First-principles data

According to r2SCAN, a (110)-oriented BaYPt2 surface (P4/mmm, No. 123) (film 10.1 angstroms in thickness) has a mean nearest-neighbour (NN) spacing of 2.941 Å, a height difference between the highest and lowest nuclei in the film of 8.419 Å and a separation of the closest pair of atoms of 2.786 Å.

At the HSE06 level, a (010)-oriented MgHg2Te3 surface (Cc, No. 9) (film 20.6 angstroms in thickness) shows a mean nearest-neighbour (NN) spacing of 2.789 Å, a height difference between the highest and lowest nuclei in the film of 18.94 Å and a separation of the closest pair of atoms of 2.736 Å.

At the PBEsol level, a (010)-oriented MnFe3Co surface (Cmmm, No. 65) (film 9.9 angstroms in thickness) shows a mean nearest-neighbour (NN) spacing of 2.384 Å, a height difference between the highest and lowest nuclei in the film of 7.928 Å and a separation of the closest pair of atoms of 2.344 Å.

According to HSE06, the (11-20) surface of MgSc2MnO6 (R-3) (10.5 Å film) has a mean nearest-neighbour (NN) spacing of 1.923 Å, a height difference between the highest and lowest nuclei in the film of 9.460 Å and a separation of the closest pair of atoms of 1.768 Å.